First-principles data

According to PBEsol ΔSCF on r2SCAN geometries, an Al atom (bonded to 1 O at 1.82 Å and 8 Ti at 2.70 to 3.16 Å; bonded to the added O; in the electrode's outer plane) at interstitial O (1.8 Å into the amorphous HfO2 from the electrode's outer plane) in a stack of amorphous HfO2 sandwiched between Ti3AlC(001) electrodes (remark: atoms' shifts narrowly missed their lab check; one small model of the interface; the stack's own moments are left out; the frozen core made Al's shifts 12% off in test molecules) has an Al 2p binding energy shift with respect to the same atom without the defect of 0.65 eV, an initial-state term of ΔEB(Al 2p) relative to the same atom in the defect-free model of 0.42 eV and a final-state contribution to the Al 2p core-level shift relative to the same atom without the defect of 0.23 eV. According to binary-encounter-Bethe (BEB) theory on G0W0 levels//ωB97X-D3(BJ), gaseous CF3CH=CF2 (name: 1,1,3,3,3-pentafluoropropene) (remark: not checked against measurements) has an electron energy at which the ionization cross section peaks of 112 eV. According to r2SCAN on HSE06 geometries, a defect pair of oxygen substituting for nitrogen and manganese substituting for gallium in wurtzite GaN (charge 0, spin 5/2, about Cs symmetry, nucleus: Ga with 4 N at 1.91 to 1.96 Å, 3.16 Å from the atom with the most spin, mean of 2 alike) (remark: the isotropic part lacks core polarization; in a test radical the isotropic part was over 25% off the all-electron value) has a gallium-69 contact hyperfine constant of 8.86 MHz and a ⁶⁹Ga anisotropic hyperfine parameter b (A∥ = a + 2b) of 0.61 MHz. At the r2SCAN+rVV10 level, Hf0.25Zr0.75O2 (polar orthorhombic Pca2₁) doped with Y on 6.25% of the cation sublattice and charge-balanced by vacancies on 1.56% of O sites (no applied stress, one SQS realization with cell contents Zr23Hf7Y2O63) shows an effective coordination number of yttrium of 6.4, an average bond length lav of Y of 2.259 Å, an effective coordination number of zirconium of 6.7, an average bond length lav of Zr of 2.145 Å, an effective coordination number of hafnium of 6.6 and an average bond length lav of Hf of 2.126 Å. At the r²SCAN level, an O atom (bonded to 2 In and 2 Zn; 3.89 Å from the defect) at an O vacancy holding two H (charge +2; as one H on metal and a hydroxyl; the missing O was bonded to 3 In and 1 Zn; nearest metals Zn at 1.7 Å, In at 2.0 Å, In at 2.6 Å, In at 3.0 Å and In at 3.6 Å) in amorphous InZnO_x (In/Zn = 1/3) (remark: not checked against measurements; a learned potential made the glass; without the cell's charged background, about 0.2 eV higher per unit of positive charge; with the core hole its sign may differ) shows a ΔEB(O 1s, initial state) with respect to the pristine-film O average of 0.10 eV and a ΔEB(O 1s, initial state) with respect to the same site in the defect-free cell of -0.06 eV. According to LDA on r2SCAN+rVV10 geometries, an isolated slab with 6 metal-atom layers built from bulk ferroelectric Pca21 ZrO2 in the (111) orientation ([001] polar axis, 1×2 in-plane cell, 2 × (OH⁻ added to the positive side, H⁺ to the negative side), 2 × Zr→Y substitution and 1 × O vacancy in each 92 Å² cell, dopants at mid-thickness) (remark: not checked against measurements; sensitive to the arrangement of H; its sign can depend on which middle layer the dopants took) has a doping-induced change in the vacuum level difference (positive polar surface minus negative polar surface) of -0.33 eV. According to r²SCAN, Sn on Si's site next to Te on Si's site in diamond cubic Si in Fd-3m (net spin 1 μB at charge +1 and 0 μB at charge 0) (remark: depends on the cell's size; this method missed its lab check) has a (+/0) thermodynamic transition level above the valence band edge of 0.69 eV and a (+/0) thermodynamic transition level below the conduction band edge of 0.09 eV. According to rev-vdW-DF2//r2SCAN+rVV10, the ligand transfer F* + SiCl4 → Cl* + SiFCl3, which hands Cl to the added Ga atom (originally bonded to 6 F) on (01-12) GaF3 with one additional GaF3 unit (2.01 nm² surface cell) (remark: not checked against measurements; includes a rearrangement after desorption; the product has a lower form) has an E_des of the gaseous product of -0.42 eV. At the r²SCAN level, C on O's site next to Ti on Hf's site in HfO2 in Pca21 (charge +2, at a 3-fold site of O, C1 symmetry, local vibrational mode: the only one) (remark: its lab check passed, but had no case like this) shows a harmonic vibrational wavenumber of 953 cm^-1 and a harmonic frequency with ¹³C substituted for ¹²C at the defect C atom of 926 cm^-1. At the RPBE level, one adsorbed silver atom at a step with a triangular microfacet (B type) on the (0001) surface of hafnium (remark: the same calculation in r2SCAN+rVV10 missed its lab check on barriers) shows an Ea for hopping on the upper terrace of 0.096 eV, an edge-diffusion activation barrier at the lower step edge (hop mechanism) of 0.315 eV, an interlayer diffusion barrier by the exchange (push-out) mechanism, from the upper step edge of 0.909 eV and a step-edge (Ehrlich–Schwoebel) barrier for interlayer exchange, descent saddle minus terrace saddle of 0.870 eV. At the HSE06 level, interstitial O near the interface of HfO2/SiO2 on Si(110) (0.4 Å into the Si from interface 1, the upper (110) face of Si against SiO2, bonded to 2 Si at charge 0, bonded to 2 Si at charge -2, Fermi level at the VBM of Si, against O2 molecules) (remark: one site in one model; not checked against measurements) shows a defect formation energy E_f for q = 0 of -3.66 eV. At the transition-state theory on HSE06-D3(BJ)//r2SCAN+rVV10 with a ωB97M-V cluster correction level, the reaction O-H* + SnCl4 → O-SnCl3* + HCl (first ligand exchange) on SiO2(101) (α-cristobalite, 4.9 single silanols/nm²) (1.63 nm² supercell) (remark: r2SCAN+rVV10 missed its lab check on barriers) shows a lg(r/s⁻¹) per vacant site for reaction from the gas phase at 100 °C and 1 Torr of -2.6, a lg(r/s⁻¹) per vacant site for reaction from the gas phase at 200 °C and 1 Torr of -2.0, a lg(r/s⁻¹) per vacant site for reaction from the gas phase at 300 °C and 1 Torr of -1.6, a lg(r/s⁻¹) per vacant site for reaction from the gas phase at 400 °C and 1 Torr of -1.2, a log10(k/s⁻¹) from the adsorbed state at 100 °C of 0.6 and a log10(k/s⁻¹) from the adsorbed state at 200 °C of 3.0. At the r²SCAN level, GeTe in R3m (polar rhombohedral structure, in biaxial tension in (0001), equal strains in the plane, free along its normal) shows an ε⊥ at biaxial strain ε∥ = 0.8% of -0.9 % and an ε⊥ at biaxial strain ε∥ = 2% of -2.1 %. According to LC-ωPBE-D3(BJ)/SMD//B3LYP-D4, the wet-etch reaction in which aqueous F⁻ breaks the Si-Si bond of silicon modeled as a Si(SiH3)F2-SiH3 cluster (6 extra explicit H2O, [etchant] = 1 M, associative pathway) (remark: this method missed its lab check) has a ΔG(isolated reactants → IM3) at 25 °C (bond broken and new group on the center in IM3) of 41.3 kJ mol⁻¹, a ΔG(isolated reactants → TS4 with 2 H transfers) at 25 °C of 38.5 kJ mol⁻¹ and a ΔG of the product complex vs. separated reactants (25 °C) of -126.0 kJ mol⁻¹. According to rev-vdW-DF2, the band of the O-H stretch of OH bonded to Si (3 modes per cell) at the reacting site before the step O-H* + MoO2Cl2 → O-MoO2Cl* + HCl on Si0.5Ge0.5(100), with OH on each dimer's Si and H on its Ge, on alternate sides of the row (1.2 nm² cell) (remark: one random arrangement of the alloy) has a harmonic vibrational frequency (intensity-weighted average) of 3664 cm^-1. According to PBEsol ΔSCF on r2SCAN+rVV10 geometries, a surface O atom (bonded to 2 Zr, and to Hf of the adsorbate; 0.4 Å below the adsorbate-free surface's top heavy atom) beside the adsorbed product of the step O-H* + O-Hf(NMe2)3* → (O)2Hf(NMe2)2* + HNMe2 (earlier: Hf(NMe2)4 binds at O-H and loses NMe2 as HNMe2) on hydroxylated (-111) surface of monoclinic ZrO2 with 4.5 bridging OH groups per nm² (coverage 0.75 × 10¹⁴ cm⁻²) (remark: its lab check passed, but had no case like this; the product may have lower forms) has an O 1s BE (vs. E_vac of the adsorbate-free surface, one-point calibration to experiment) of 534.43 eV and an O 1s binding energy shift relative to the substrate peak of -0.40 eV. According to HSE06 ΔSCF on r2SCAN geometries, a defect pair of a gallium interstitial and sulfur substituting for oxygen in β-Ga2O3 in C2/m (charge +3, on the Ga site with 4 O at 1.84 to 1.87 Å and the O site with 3 Ga at 1.84 to 1.94 Å, atom: S with 4 Ga at 2.22 to 2.59 Å and 4 O at 2.85 to 2.87 Å, part of the defect) (remark: such values missed their lab check, which had only other elements) has a S 2p binding energy minus that of sulfur substituting for oxygen in charge state 0 of 1.02 eV. At the r²SCAN level, an O atom (bonded to 2 Ga and 1 Zn; to 2 Ga and 2 Zn without the defect; 2.03 Å from the defect) at an O vacancy (charge +2; the missing O was bonded to 2 Ga and 1 Zn; nearest metals Zn at 1.6 Å, Ga at 2.2 Å, Ga at 2.6 Å, Zn at 3.2 Å and Ga at 3.3 Å) in amorphous GaZnO_x (Ga/Zn = 1/1) (remark: not checked against measurements; a learned potential made the glass; includes a lasting rearrangement of the glass; without the cell's charged background, about 0.2 eV higher per unit of positive charge; with the core hole its sign may differ) shows a ΔEB(O 1s, initial state) with respect to the pristine-film O average of 0.80 eV and a ΔEB(O 1s, initial state) with respect to the same site in the defect-free cell of 0.46 eV. At the r²SCAN level, an In atom (bonded to 5 O; 3.59 Å from the defect) at an O vacancy (charge 0; the missing O was bonded to 1 Ga and 3 Zn; nearest metals Zn at 1.2 Å, Ga at 1.9 Å, Zn at 2.3 Å, Zn at 2.6 Å and Zn at 3.6 Å) in amorphous In-Ga-Zn oxide (In:Ga:Zn = 2:1:2) (remark: such values missed their lab check, which had only other elements; a learned potential made the glass) shows a ¹¹⁵In C_Q of 163 MHz and an electric-field-gradient (EFG) asymmetry η of 0.52. At the LAK on r2SCAN geometries level, an O atom (bonded to 4 In; 2.57 Å from the defect) at an O vacancy holding two H (charge 0; as two H on metals; the missing O was bonded to 4 In; nearest metals In at 1.9 Å, In at 2.1 Å, In at 2.4 Å, In at 2.6 Å and In at 3.4 Å) in amorphous InZnO_x (In/Zn = 2/1) (remark: such values missed their lab check; a learned potential made the glass) shows a nuclear quadrupole coupling constant C_Q of ¹⁷O of 1.80 MHz. At the HSE06 level, a defect pair of vanadium substituting for silicon and arsenic substituting for silicon in 4H-CSi (4H polytype, charge 0, spin 1, on the hexagonal site of Si and the quasi-cubic site of Si, about Cs symmetry, nucleus: Si with 4 C at 1.85 to 1.91 Å, 3.01 Å from the atom with the most spin) (remark: the isotropic part lacks core polarization) shows a ²⁹Si principal hyperfine coupling constant (smallest in magnitude) of -16.8 MHz, a ²⁹Si principal hyperfine coupling constant (intermediate in magnitude) of -17.2 MHz and a silicon-29 hyperfine interaction along the principal axis of strongest coupling of -20.0 MHz. According to rev-vdW-DF2, the reaction SiHOCH(CH3)2* → CH3CH(CH3)O* + SiH* on Si/Ti-terminated C54-TiSi2(131) (axes a < b < c) (remark: not checked against measurements) has a surface reaction energy ΔE, each adsorbate in its own cell of -0.41 eV. According to r²SCAN, substitutional Pt on the W site in amorphous W2C (site average) (remark: not checked against measurements; a learned potential made the glass; only 1 site gave a value; sites were chosen for an easy hop of the host's atom) has a defect-pair binding energy with a neighbouring V_W (positive: attractive, negative: repulsive) of -0.82 eV, a barrier to jump into a neighbouring W vacancy of 1.12 eV and a vacancy-mechanism activation energy referenced to W self-diffusion, ΔEm − Eb with Eb positive for attraction of 0.92 eV. At the r2SCAN ΔSCF on HSE06 geometries level, an O atom (bonded to 1 Si at 1.63 Å and 2 Hf at 2.15 to 2.17 Å; 4.7 Å from the defect's centre; 0.2 Å into the amorphous SiO2 from the interface) at an O vacancy with added 2 F (charge 0; 0.8 Å into the amorphous HfO2 from the interface) in a stack of amorphous HfO2 on an amorphous SiO2 substrate (remark: atoms' shifts narrowly missed their lab check; one small model of the interface; includes a wider rearrangement of the stack; includes this model's interface dipole) shows an O 1s core-level shift with respect to the mean binding energy in the interior of a-HfO2 without the defect of 1.06 eV.